Computed values

HgP₂ (P4₃2₁2), excess electron self-trapped as a small polaron by r2SCAN (remark: no self-trapped carrier was found) → stabilisation energy of the self-trapped state 0.00 eV
ordered SrTe₀.₂Se₀.₈(310) surface (I4/m), outermost layer Sr, subsurface Sr₃TeSe₄ by r2SCAN+rVV10 → scalar surface stress ½ Tr f (positive if tensile) 0.8 N/m
ordered Sc₃.₅Ga₁.₅N(100) surface (Cmmm), outermost layer Sc₇Ga₃N₂, subsurface Sc₇Ga₃N₂ by r2SCAN → γ_surf 1.4 J/m^2
CsPbYO3 (P21/m) by r2SCAN+rVV10 → formation energy -2.4 eV atom⁻¹
Bi3TaO7 (P-1), Bi vacancy, site 2i at 0.27 0.54 0.87, in the growth that favours it most by r2SCAN with HSE06 band edges → E_f(q = +2, EF = E_VBM) 2.08 eV, E_f(q = +1, EF = E_VBM) 2.69 eV, E_f(q = -3, EF = E_VBM) 5.84 eV
Cu(IO₃)₂(103) surface (P2₁/m), outermost layer I, subsurface IO₃ (out of Cu₂I₂O₆), 2 O, I, O (out of 3 O), Cu₂IO₃ (out of Cu₂I₂O₆), 2 O, O and I by r2SCAN+rVV10 → outward relaxation of surface I atoms relative to the slab center -0.37 Å
cubic Sc2O3 (Ia-3), N on O's site next to interstitial H by HSE06 (remark: N_O–H_i(+5) may not be converged) → metastable charge-state transition level (5+/4+) referenced to the VBM 1.24 eV, metastable charge-state transition level (5+/4+) under the CBM 4.45 eV
ScNiAl2 (Cmcm), neutral Sc vacancy, Sc-rich by r2SCAN → unrelaxed formation energy E_f 3.65 eV, change in total magnetization 0.0 Bohr magnetons
Ca₉Sn₃O₂(101̄0) surface (P3̄m1), outermost layer 2 Ca, subsurface CaSnO, 2 Ca and CaSnO, from the bulk band edges by HSE06 → valence band maximum below the vacuum level 3.5 eV
Sr3Si2As4 (C2/c), Te on As's site, site 8f at 0.24 0.43 0.25 by r2SCAN+rVV10 with HSE06 band edges → charge-state transition level (+/0) referenced to the VBM 1.47 eV, charge-state transition level (+/0) under the CBM 0.03 eV
CuAsBr (R3̄m) by r2SCAN+rVV10 → exfoliation energy (E_exf) 16.2 meV/Å^2, layer exfoliation energy (ΔE_exf) 34 meV atom⁻¹, ionisation energy I of the free-standing layer 5.85 eV, electron affinity of the monolayer 5.73 eV, monolayer thickness between outermost atomic centers 7.98 Å
BaSbO₂Cl (Cmcm), O(Cl) by HSE06 → charge-state transition level (+/-) referenced to the VBM 1.75 eV, charge-state transition level (+/-) under the CBM 2.23 eV
LiHg₃(101̄1) surface (P6₃/mmc), outermost layer LiHg, subsurface 2 Hg by r2SCAN → outward relaxation of surface Hg atoms relative to the slab center 0.12 Å, outward relaxation of surface Li atoms relative to the slab center -0.30 Å
CaBi₆V₄O₂₀ (P1̄), N(O), site 2i at 0.06 0.81 0.42 by HSE06 → charge-state transition level (3+/2+) referenced to the VBM 0.72 eV, charge-state transition level (3+/2+) under the CBM 3.26 eV
CaAgSeI (R3̄m) by HSE06 → computed single-layer band gap 2.70 eV
RbSbS₂ (P1̄), Te(Sb), site 2i at 0.28 0.99 0.59, in the growth that favours it most by r2SCAN+rVV10 with HSE06 band edges (remark: further charges may be stable) → E_f(q = +1, EF = E_VBM) -0.87 eV, E_f(q = -1, EF = E_VBM) 1.86 eV